DFT results

When the reaction Hf(NEtMe)4 → C12H31HfN4* + H* (by C-H scission; Hf(NEtMe)4 = tetrakis(ethylmethylamido)hafnium) at a full inhibitor layer of aniline (bound by aniline → C6H6N* + ½ H2; 2.7 per nm²), less one molecule per cell, on W (110), bare (supercell area of 1.48 nm²) is calculated with r²SCAN+rVV10 (remark: not checked against measurements; an unconfirmed saddle), the TS energy relative to separated reactants is -0.70 eV, the barrier height measured from the adsorbed state is 0.54 eV and the increase in TS energy caused by the inhibitor, relative to the uninhibited surface, each at its best site is 2.71 eV.
When H2 adsorbed on TiN(111), with a full layer of O in the places of the next N, and H on one O in three, carrying the product of O-H* + Ru(EtCp)2 → O-Ru(EtCp)* + EtCpH (0.93 nm² cell) is calculated with transition-state theory on r²SCAN+rVV10 (remark: not checked against measurements; the precursor's own reaction is doubtful; the reference surface relaxed to a lower form), the activation energy of non-dissociative desorption at 250 °C (Arrhenius) is 0.01 eV, the base-10 logarithm of the Arrhenius A factor for non-dissociative desorption in s⁻¹ at 250 °C is 12.6, the lg(k_des/s⁻¹), molecular desorption, T = 150 °C is 12.5, the lg(k_des/s⁻¹), molecular desorption, T = 250 °C is 12.5, the lg(k_des/s⁻¹), molecular desorption, T = 350 °C is 12.5 and the lg(k_des/s⁻¹), molecular desorption, T = 450 °C is 12.5.
We ran ωB97M-V//r²SCAN+rVV10 on the reaction O-H* + HfCl4 → O-HfCl3* + HCl on aminated monoclinic HfO2(001), with 3.8 bridging NH2 and 3.8 bridging OH per nm² (1.06 nm² cell) (remark: not checked against measurements; the slab has a lower form) and found that its energy change of reaction from isolated reactants to adsorbed products is -2.41 eV, its reaction energy from the separated reactants to the separated products is -1.91 eV and its reaction energy for desorption of the gaseous product is 0.50 eV.
When bis(ethylcyclopentadienyl)ruthenium adsorbed on a full inhibitor layer of benzoic acid (bound by PhCOOH → C7H5O2* + ½ H2; 1.9 per nm²) on Ru (0001), bare (supercell area of 1.57 nm²) is calculated with transition-state theory on optB88-vdW//r²SCAN+rVV10 (remark: not checked against measurements; with estimated vibrations), the activation energy of non-dissociative desorption at 250 °C (Arrhenius) is 1.01 eV, the lg(k_des/s⁻¹), molecular desorption, T = 150 °C is 6.2, the lg(k_des/s⁻¹), molecular desorption, T = 250 °C is 8.5 and the lg(k_des/s⁻¹), molecular desorption, T = 350 °C is 10.1.
We ran r²SCAN+rVV10 on the reaction Ru(PhEt)(Et-chd) → C16H21Ru* + H* (by C-H scission, and then H2O leaves to the gas, taking the surface's OH with it; Ru(PhEt)(Et-chd) = (1-ethyl-1,4-cyclohexadiene)(ethylbenzene)ruthenium) on native oxide of Co metal (wurtzite CoO(0001) model, 5.7 bridging OH groups per nm²) (supercell area of 1.40 nm²) (remark: this method missed its lab check on barriers; a lower path may exist; crowded by its periodic images) and found that its barrier height measured from the adsorbed state is 1.29 eV.
When the reaction O-H* + Mn(EtCp)2 → O-Mn(EtCp)* + EtCpH (Mn(EtCp)2 = bis(ethylcyclopentadienyl)manganese) on amorphous SiO2 with 4.1 OH per nm² (1.45 nm² cell) is calculated with ωB97M-V//r²SCAN+rVV10 (remark: not checked against measurements; one patch of a glass that a learned potential made; the gas's spin state is unsure; the slab has a lower form), the energy change of reaction from isolated reactants to adsorbed products is -1.72 eV, the reaction energy from the separated reactants to the separated products is -0.42 eV and the reaction energy from the separated reactants to the separated products, with the surface annealed is -0.76 eV.
We ran transition-state theory on HSE06-D3(BJ)//r²SCAN+rVV10 on WOCl4 adsorbed on a full inhibitor layer of aniline (bound by aniline + OH* → C6H6N* + H2O; 4.5 per nm²), less one molecule per cell, on amorphous Al2O3 with 7.2 OH per nm² (1.11 nm² cell) (remark: not checked against measurements; its electronic state is in doubt; one patch of a glass that a learned potential made; the slab has a lower form; with estimated vibrations) and found that its activation energy of non-dissociative desorption at 400 °C (Arrhenius) is 0.69 eV, its lg(k_des/s⁻¹), molecular desorption, T = 250 °C is 10.9 and its lg(k_des/s⁻¹), molecular desorption, T = 400 °C is 12.4.
When tricarbonyl(trimethylenemethane)ruthenium adsorbed on a full inhibitor layer of butylphosphonic acid (bound by BuPO3H2 + OH* → PC4H10O3* + H2O; 3.4 per nm²), less one molecule per cell, on amorphous MoO3 with 4.1 OH per nm² (a model of molybdenum's native oxide) (1.46 nm² cell) is calculated with r²SCAN+rVV10 (remark: a structure isn't fully relaxed; one patch of a glass that a learned potential made; the reference layer relaxed to a lower form), the d(C_mol···H_inh), shortest is 2.63 Å, the height of the precursor's Ru relative to the undisturbed layer's topmost non-H atom is -0.2 Å and the sum of the Bader net atomic charges over the adsorbed molecule is 0.01 e.
When the reaction Cl* + RuO4 → RuO4Cl* (bound by one of its O in the place of that Cl) on Cl/NH-terminated β-Si3N4(0001) (6.0 Cl nm⁻², 6.0 NH nm⁻²) (supercell area of 1.50 nm²) is calculated with r²SCAN+rVV10, the dTS(Ru–Cl) of the bond formed in the reaction is 2.70 Å, the dTS(O–Si) of the bond formed in the reaction is 1.88 Å, the Cl–Si separation at the saddle point for the bond that breaks is 2.59 Å, the lower limit of the transition-state imaginary frequency is 109 1/cm and the ZPE correction to the transition-state energy, relative to the separated reactants is 0.00 eV.
We ran optB88-vdW//r²SCAN+rVV10 on the reaction Al(iBu)3 → C12H26Al* + H* (by C-H scission; Al(iBu)3 = triisobutylaluminium) at a full inhibitor layer of aniline (bound by aniline → C6H6N* + ½ H2; 5.4 per nm²), less one molecule per cell, on Cu (111), bare (supercell area of 1.48 nm²) (remark: not checked against measurements) and found that its TS energy relative to separated reactants is 0.95 eV, its barrier height measured from the adsorbed state is 1.91 eV, its increase in TS energy caused by the inhibitor, relative to the uninhibited surface, each at its best site is 1.57 eV and its energy change of reaction from isolated reactants to adsorbed products is 0.55 eV.
When the reaction [C6H6N]* + Ru(tmm)(CO)3 → [C6H6N]Ru(tmm)(CO)2* + CO (Ru(tmm)(CO)3 = tricarbonyl(trimethylenemethane)ruthenium) at a full inhibitor layer of aniline (bound by aniline + OH* → C6H6N* + H2O; 4.3 per nm²), less one molecule per cell, on amorphous InGaZnO4 with 6.9 OH per nm² (1.16 nm² cell) is calculated with r²SCAN+rVV10 (remark: a spectator ligand has slipped on or left its metal; one patch of a glass that a learned potential made; the slab has a lower form), the length of the reacting Ru–N bond in the transition-state structure is 2.39 Å and the length of the reacting Ru–C bond in the transition-state structure is 3.12 Å.